{"formula": "ScAlO3 (scandium aluminate)", "sg": "P63/mmc", "xc": "r²SCAN+U", "calculated energy band gap [eV]": 4.6}
{"formula": "Cu2ZrRuO6", "sg": "P21", "xc": "DFT-r2SCAN", "calculated energy band gap [eV]": 0.5}
{"formula": "InAlBi2", "sg": "Pccm", "xc": "r²SCAN+rVV10", "calculated energy band gap [eV]": 0.0}
{"formula": "TiGe", "sg": "Pnma", "xc": "DFT-PBEsol", "calculated energy band gap [eV]": 0.0}
{"formula": "SrB2O3(OH)2", "sg": "P21/c", "xc": "DFT-HSE06", "calculated energy band gap [eV]": 7.5}
{"formula": "MgNiAl5", "sg": "P4mm", "xc": "DFT-r2SCAN", "calculated energy band gap [eV]": 0.0}
{"formula": "In2N", "sg": "R3m", "case": "NSP calculation", "xc": "DFT-r2SCAN", "calculated energy band gap [eV]": 0.0}
{"formula": "CaAg4O3", "sg": "P-1", "xc": "DFT-r2SCAN", "calculated energy band gap [eV]": 0.7}